Calculated properties

formula  system  method  remark  adsorption energy (negative if bound) [eV]
HCN adsorbed on bare Cu(111)  coverage 1.14 per nm², intact  vdW-DF2  the same calculation in r2SCAN+rVV10 missed its lab check  -0.15
EtSH adsorbed on fluorinated monoclinic ZrO2(-111), with 18.0 F per nm²  coverage 0.75 per nm², intact  rev-vdW-DF2//r2SCAN+rVV10  not checked against measurements; the surface is metastable, as it has a lower form; a bond of the surface opens  -0.79
adsorbed HBr on an isolated S-deficient MoS2 monolayer, one out of every 16 upper-face S atoms being absent  coverage 0.72 per nm², intact  r2SCAN+rVV10  not checked against measurements  -0.27
H2 adsorbed on the Al/Ir-terminated IrAl(110) surface  -  optB88-vdW//rev-vdW-DF2  the same calculation in rev-vdW-DF2 missed its lab check  -0.06
Si(nPr)(OMe)3 adsorbed on amorphous SiO2 with 4.1 F per nm²  coverage 0.69 per nm², intact  ωB97M-V//r2SCAN+rVV10  not checked against measurements; one small patch, and a learned potential made the glass; the surface is metastable, as it has a lower form  -0.92
acetic acid adsorbed on amorphous HfO2 with 6.7 OH per nm²  coverage 0.84 per nm², intact  r2SCAN+rVV10  not checked against measurements; one small patch, and a learned potential made the glass  -1.33
CH3 adsorbed on a NiAl(110) surface terminated by aluminum and nickel and already carrying 2.4 cyclopentadienyl ligands per square nanometer  1.64 nm² cell  r2SCAN+rVV10//rev-vdW-DF2  the same calculation in rev-vdW-DF2 missed its lab check on clean surfaces; the search may have missed a lower arrangement of the layer  -1.52
Ti(OiPr)4 adsorbed on amorphous Al2O3 with 7.2 OH per nm²  coverage 0.45 per nm², intact  RPBE-D3//r2SCAN+rVV10  not checked against measurements; one small patch, and a learned potential made the glass; the surface is metastable, as it has a lower form; a bond of the surface opens  -1.74